Computed values

When zircon-type LuVO$_{4}$ in #141 is calculated with HSE03, the theoretical smallest direct gap is 4.195 eV. Experiment gives it a band gap of 3.8 eV (single crystal). We ran hybrid DFT (HSE06) on ordered Sn$_{0.25}$Ge$_{0.5}$Si$_{0.25}$S$_{2}$ in #81 (using the SnGe$_{2}$SiSe$_{8}$ cell parameters) and found that its theoretical smallest direct gap is 3.484 eV. When SnPbMg$_{2}$SeTe$_{3}$ in #6 is calculated with r²SCAN50+SOC, the theoretical smallest direct gap is 3.157 eV. We ran r²SCAN0 on ordered GaSBr$_{0.5}$I$_{0.5}$ in #25 and found that its theoretical smallest direct gap is 2.686 eV.